Calculated properties

| Formula | Space group | System | Functional | Remark | Result |
|---|---|---|---|---|---|
| β-silicon nitride | - | substitutional C impurity at the Si site adjacent to a N-site vacancy, charge -2, spin 1/2, on the N site with 3 Si at a mean 1.74 Å, about C1 symmetry, nucleus: N with 2 Si at 1.62 Å, 2.71 Å from the atom with the most spin | PBEsol on HSE06 geometries | - | ¹⁴N isotropic hyperfine coupling constant 8.58 MHz; ¹⁴N anisotropic hyperfine constant b (A∥ = a + 2b) 1.06 MHz; ¹⁴N nuclear quadrupole coupling constant 0.81 MHz; local spin population from Voronoi analysis 0.028 electrons |
| wurtzite gallium(III) nitride | P6_3mc | substitutional Ti impurity at the Ga site, charge 0, spin 1/2, about Cs symmetry, nucleus: N with 3 Ga at 1.93 to 1.96 Å and 1 Ti at 1.99 Å, 1.99 Å from the atom with the most spin | DD-PBE0 on HSE06 geometries | - | ¹⁴N isotropic hyperfine coupling constant -3.56 MHz; ¹⁴N anisotropic hyperfine constant b (A∥ = a + 2b) 0.30 MHz; ¹⁴N nuclear quadrupole coupling constant -1.76 MHz; local spin population from Voronoi analysis 0.006 electrons |
| sinoite (disilicon dinitride oxide) | - | O-site vacancy adjacent to an O-site vacancy, charge -1, spin 1/2, about Cs symmetry, nucleus: N with 3 Si at 1.72 to 1.76 Å, 1.76 Å from the atom with the most spin, mean of 2 alike | DFT-HSE06 | - | ¹⁴N isotropic hyperfine coupling constant 13.9 MHz; ¹⁴N anisotropic hyperfine constant b (A∥ = a + 2b) 0.83 MHz; ¹⁴N nuclear quadrupole coupling constant -2.18 MHz; EFG asymmetry parameter η 0.31; local spin population from Voronoi analysis 0.028 electrons; site-projected net spin of s character (PAW sphere) 0.004 electrons |
| h-boron nitride | P6_3/mmc | H interstitial adjacent to a H interstitial, at the measured lattice, charge -1, spin 1/2, about C2h symmetry, nucleus: N with 3 B at 1.44 to 1.46 Å, 3.15 Å from the atom with the most spin, mean of 4 alike | PBEsol on HSE06 geometries | this charge is never the stable one | ¹⁴N isotropic hyperfine coupling constant -0.03 MHz; ¹⁴N anisotropic hyperfine constant b (A∥ = a + 2b) 0.31 MHz; ¹⁴N nuclear quadrupole coupling constant 0.13 MHz; local spin population from Voronoi analysis 0.005 electrons |
| wurtzite AlN | P63mc | vacancy of Al next to interstitial H, charge +1, spin 3/2, about Cs symmetry, nucleus: N with 3 Al at 1.88 to 1.90 Å, with the most spin, mean of 3 alike | PBEsol on HSE06 geometries | a state with opposed spins is lower; the ground state is unsure | ¹⁴N isotropic hyperfine coupling constant 6.13 MHz; ¹⁴N anisotropic hyperfine constant b (A∥ = a + 2b) 10.8 MHz; ¹⁴N nuclear quadrupole coupling constant 4.94 MHz; local spin population from Voronoi analysis 0.723 electrons |